formula, space group, case, method, result, expt.
AlBNAs, R3m, at 0.5 GPa, DFT (LDA), DOS within ~0.2 eV of EF 0.146 states/eV per atom, -
zinc-blende CdTe, F-43m, -, DFT (PBEsol), ρ 5.824 g/cm3; ⟨dNN⟩ 2.812 angstrom; cell length a 6.493 angstrom; shortest interatomic distance involving Cd 2.812 angstrom, "density = 5.9 g/cm³ (298 K), a = 6.48 Å (β, cubic)"